DFT results

bare W(110) surface, surface W atom (bonded to 10 W, and to C and Co of the adsorbate; level with the adsorbate-free surface's top heavy atom) beside reacted CoCp(CO)2 (split into C6H5CoO (on W) and CO (on W)), adsorbed at a surface density of 0.88 × 10¹⁴ per cm² by r2SCAN+rVV10 (remark: other products may be lower) => shortest W–W bond 2.67 Å, longest W-W bond distance 3.28 Å, bond length between surface W and adsorbate C 2.25 Å, bond length between surface W and adsorbate Co 2.42 Å